First-principles data

Q: What does one-shot HSE06 on r2SCAN+rVV10 orbitals and geometries give for a free-standing ZrO2 slab (parent phase: tetragonal P42/nmc, orientation: (100), cation layers: 10) (indexed with a = 3.6 Å, b = 3.6 Å, c = 5.2 Å, no adsorbates) (remark: not checked against measurements)?
A: The relative energy of the parent bulk polymorph, referenced to bulk monoclinic P21/c is 96.6 meV per cation.

Q: What does PBEsol ΔSCF on r2SCAN+rVV10 geometries give for an N atom (bonded to 2 C and Si, and to Ir of the surface) of intact adsorbed SiMe3(NMe2) on clean Ir(111) (areal coverage of 0.98 per square nanometer) (remark: its lab check passed, but had no case like this)?
A: The N 1s XPS peak position on a Fermi-referenced binding-energy scale calibrated with one measured line is 399.21 eV.

Q: What does r2SCAN+rVV10 give for the reaction Hf(NMe2)4 → C8H23HfN4* + H* (by C-H scission; Hf(NMe2)4 = tetrakis(dimethylamido)hafnium) at a full inhibitor layer of butanethiol (bound by BuSH → C4H9S* + ½ H2; 5.4 per nm²), less one molecule per cell, on clean Pt(111) (1.67 nm² supercell) (remark: an unconfirmed saddle)?
A: The Bader atomic charge of the C atom taking part in the reaction, at the transition state is 0.52 e and the Bader atomic charge of the H atom taking part in the reaction, at the transition state is -0.03 e.

Q: What does a collision-limit estimate on ωB97M(2)//PBE0-D3(BJ) give for the gas-phase reaction InCl2(NHEt) → InCl2 + NHEt (remark: not checked against measurements)?
A: The upper-limit estimate of log10(k_∞ / s⁻¹) at T = 200 °C is -10.4, the upper-limit estimate of log10(k_∞ / s⁻¹) at T = 300 °C is -5.2 and the upper-limit estimate of log10(k_∞ / s⁻¹) at T = 400 °C is -1.6.

Task: estimate the RPBE//rev-vdW-DF2 result for Ru–PF3 bond cleavage in adsorbed Ru(PF3), giving Ru* + PF3*, on Ru(0001) (remark: a bond is so stretched that an adsorbate may be little more than its pieces; a ligand is bound by another atom than usual).
Answer: forward activation barrier from the adsorbed reactant 0.47 eV

Task: estimate the r2SCAN+rVV10 result for the reaction Na-O + H2O → Na-OH + H-O of one molecule with one Na-O bond in amorphous Na2Si2O5 network (at a representative 2.33 Å Na–O bond, with the attacked Na coordinated by 5 O, and the leaving O by 1 Si and 3 Na at 94°, 101° and 113° to that bond) (remark: not checked against measurements; a learned potential made the glass; other bonds change too; the search is unsure in glasses with a metal).
Answer: energy of the unreacted molecule adjacent to the bond vs. the isolated molecule and guest-free glass -0.89 eV

Q: What does binary-encounter-Bethe (BEB) theory on Hartree-Fock orbitals with an ωB97M-V threshold give for gaseous CoCl2(OH) (name: dichloro(hydroxo)cobalt) (remark: not checked against measurements; Hartree-Fock's electronic state may differ from DFT's)?
A: The total electron-impact ionization cross section at 100 eV is 9.92 Å², the total electron-impact ionization cross section at 200 eV is 8.20 Å², the total electron-impact ionization cross section at 500 eV is 5.04 Å² and the total electron-impact ionization cross section at 1000 eV is 3.13 Å².

Q: What does ωB97M-V/SMD//B3LYP-D4 give for silicon–nitrogen bond rupture in a cluster model of polysilazane or hydrogen-rich nitride, SiH2(NH2)-NHSiH3, on reaction with the HF2⁻ anion in aqueous media (explicit solvation by 3 further H2O, 1 mol dm⁻³ etchant, by an associative mechanism) (remark: this method missed its lab check; probably overstates the barrier, as another protonated group would leave first; ωB97M-V's Si-N barriers are far below those from measured etch rates)?
A: The gas-phase electronic contribution to ΔG‡ at 25 °C is 80.4 kJ mol⁻¹, the implicit-solvent correction to the activation free energy at 25 °C is -38.9 kJ mol⁻¹, the zero-point energy contribution to the Gibbs free energy of activation at 25 °C is -3.3 kJ mol⁻¹, the thermal enthalpy part of the Gibbs energy barrier at 25 °C is -1.2 kJ mol⁻¹ and the −TΔ‡S (25 °C) is 4.7 kJ mol⁻¹.

Q: What does LAK on r2SCAN geometries give for a Zn atom (neighbours O at 1.90, 1.92, 1.94 and 2.02 Å; nearest metal Zn at 3.04 Å; 2.38 Å from the defect) at an O vacancy (charge +1; the missing O was bonded to 1 Ga and 3 Zn; nearest metals Zn at 1.8 Å, Ga at 1.8 Å, Zn at 2.4 Å, Zn at 2.7 Å and Zn at 3.3 Å) in a-In–Ga–Zn–O with cation ratio In:Ga:Zn = 1:3:6 (remark: not checked against measurements; a learned potential made the glass; the isotropic part lacks core polarization; this form is never the stable one in HSE06)?
A: The isotropic part of the ⁶⁷Zn hyperfine interaction is -8.5 MHz, the smallest-magnitude principal component of the zinc-67 hyperfine interaction is -6.9 MHz, the ⁶⁷Zn hyperfine coupling A_yy (intermediate-magnitude principal value) is -8.4 MHz and the principal ⁶⁷Zn hyperfine coupling constant of largest magnitude is -10.3 MHz.

Task: estimate the ωB97M-V//r2SCAN+rVV10 result for the reaction [C2H3O2]* + Mo(CO)6 → [C2H3O2]Mo(CO)5* + CO at a full inhibitor layer of acetic acid (bound by AcOH + OH* → C2H3O2* + H2O; 3.4 per nm²) on amorphous SiO2 film surface with an areal OH density of 4.1/nm² (1.45 nm² supercell) (remark: not checked against measurements; one patch of a glass that a learned potential made; the slab has a lower form).
Answer: energy change of reaction from isolated reactants to adsorbed products 0.08 eV and reaction energy from the separated reactants to the separated products 0.29 eV

Task: estimate the optB88-vdW//r2SCAN+rVV10 result for a full inhibitor layer of trimethoxy(propyl)silane (bound by Si(nPr)(OMe)3 → SiC5H13O2* + CH2O* + ½ H2) on clean Mo(110) (supercell area 1.54 nm², surface density 2.0 molecules per nm²) (remark: r2SCAN+rVV10 missed its lab check on layers' densities and losses; the first product reacted further).
Answer: mean ΔE_rxn per molecule -2.14 eV and reaction energy for returning the most weakly bound molecule to the layer -2.04 eV

Q: What does r2SCAN+rVV10 on rescaled rev-vdW-DF2 geometries give for outward diffusion of H at the Cu(110) surface (1.8 H atoms/nm², from its most stable site up to 2.15 Å deep to that on the surface)?
A: The ZPE-uncorrected overall barrier is 0.41 eV.